Computed values

Compound  Symmetry  Method  Remark  Energy relative to the I4/mmm structure [meV/atom]
NiCu3  P4/mmm  EAM (force field)  -  17.35
TaPt2  Immm  PBEsol+SOC  doubtful: it includes the strain energy of another functional's geometry  -20.89